Computed values

DFT-r2SCAN gives orthorhombic W2Mo3Si3 (Ibam) an Ep,mid/Ep,max of the three principal plasma energies of 0.96, a solar absorptance of a flat surface of 38 %, a T_vis (daylight, 200 nm thick film) of 0.00 %, a plasmonic FOM (−Re ε/Im ε) at 555 nm of 0.00, an optical reflectivity at a wavelength of 555 nm of 53 % and a reflectivity difference ΔR between polarisations at λ = 555 nm of 6 points.

DFT-HSE06 predicts that orthorhombic CaO3 (Aea2) (wavelength: 589) has a n(589 nm, HSE06) of 1.68 and a HSE06 birefringence at 589 nm of 0.054.

ensemble Monte Carlo (on r²SCAN's valleys corrected by HSE06) predicts that orthorhombic Li2HgGeO4 (Pmn21) (bands: hse06, direction: fastest, kelvin: 600, field: 100, length: 50) has a 600 K electron v_avg from x = 0 to 50 nm under an applied field of 100 kV/cm of 0.48 10⁷ cm/s and a MC-simulated electron mobility μn along the applied field at T = 600 K of 53 cm²/(V s).

When Mg2SiO4 (forsterite, Pnma) is measured, the thermal conductivity is 3.3 W/(m K) (ceramic) and the thermal conductivity is 5.03 W/(m K) (293 K). DFT-r2SCAN gives wadsleyite (Mg2SiO4) (Imma) a lattice thermal conductivity κa at 300 K from r2SCAN BTE calculations of 24.45 W/mK, a κ_lat,b (300 K, BTE, r2SCAN) of 18.58 W/mK, a phonon thermal conductivity along the c axis at 300 K from r2SCAN Boltzmann transport calculations of 17.80 W/mK, a mean free path above which phonons carry half of the heat at 300 K (Boltzmann transport, r²SCAN) of 67.6 nm, an isotopically pure average lattice thermal conductivity at 300 K (r2SCAN, BTE) of 20.68 W/mK and a four-phonon scattering fraction for heat-carrying modes at 300 K from the Boltzmann transport equation with r2SCAN of 3.3 %.